Computed values

Task: estimate the LDA result for the ZrSSe-on-ZrSe2 bilayer, AbC AbC stacked, with the ZrSSe layer ordered Se-Zr-S upward (sites lettered from the bottom, anions in capitals, strained to a common lattice) (remark: not checked against measurements; rough, as the gap is nearly or fully closed).
Answer: interlayer distance between facing atomic planes 2.792 angstrom, potential step ΔV (upper minus lower vacuum) 71.9 mV, in-plane rigid-layer mode frequency 22.4 cm^-1 and interlayer breathing mode frequency in the rigid-layer approximation 41.1 cm^-1

Task: estimate the optB86b-vdW result for an α-In2Se3-type In2Te3 bilayer with AbBcA BaCcB stacking and the fourfold-coordinated cations of both layers away from the interface (sites lettered from the bottom, anions in capitals) (remark: not checked against measurements; a layer's own planes slip at some shifts, so it may keep its form only by symmetry; sensitive to the choice of valence shells).
Answer: interlayer distance between facing atomic planes 2.990 angstrom

Task: estimate the LDA result for a vdW bilayer of GaS with zero twist angle and AbbA BccB stacking (under a vertical pressure of 1 GPa, sites lettered from the bottom, anions in capitals) (remark: not checked against measurements).
Answer: interlayer distance between facing atomic planes 2.858 angstrom, potential step ΔV (upper minus lower vacuum) -32.5 mV, in-plane rigid-layer mode frequency 21.5 cm^-1, interlayer breathing mode frequency in the rigid-layer approximation 38.5 cm^-1 and V_top − V_bottom (mean electrostatic potential at each layer's atoms) -33.5 mV

Q: What does rev-vdW-DF2 give for a vdW bilayer of GaSe with zero twist angle and AbbA BccB stacking (under a vertical pressure of 8 GPa, sites lettered from the bottom, anions in capitals) (remark: not checked against measurements; sensitive to the choice of valence shells)?
A: The interlayer distance between facing atomic planes is 2.542 angstrom.

Task: estimate the optB86b-vdW result for a bilayer of WSiGeN4 (N-Ge-N-W-N-Si-N from the bottom) on WSi2N4 in AbBcBbA BaAcAaB stacking (sites lettered from the bottom, anions in capitals, strained to a common lattice) (remark: not checked against measurements).
Answer: interlayer distance between facing atomic planes 2.845 angstrom, potential step ΔV (upper minus lower vacuum) 608.7 mV, in-plane rigid-layer mode frequency 19.4 cm^-1 and interlayer breathing mode frequency in the rigid-layer approximation 28.1 cm^-1